Compound & Case & Method & Remark & IR intensity loss per cell (equivalent single line of the same peak height) [km/mol] \\
\hline
α-cristobalite SiO$_2$(101) slab bearing 4.9 single silanols (≡Si-OH) per square nanometer of surface & loss peak (mostly the O-H stretch of weakly hydrogen-bonded OH bonded to Si) in the infrared difference spectrum (after less before, reacting groups only, field normal to the surface, 20 cm-1 line width) of the step O-H* + SiMe3(NMe2) → O-SiMe3* + HNMe2, A$_{cell}$ = 1.6 nm² & r2SCAN+rVV10 & not checked against measurements; the product may have lower forms & 36 \\